Calculated properties

Within PBEsol, Al on Au's site at the 1/2⟨110⟩ 60° dislocation in Au (space group Fm-3m, cubic) (Burgers vector 1/2⟨110⟩, line along ⟨110⟩, glide plane (111), one defect per 8.7 Å of line) is found to have a shortest interatomic distance to Al in the bulk crystal of 2.84 Å and a net charge on the aluminum atom from Löwdin population analysis, in the bulk of -0.88 e.